Calculated properties

1. tetragonal Y4Hf3 in I4/mmm: DFT-HSE06 computed energy gap 0.00 eV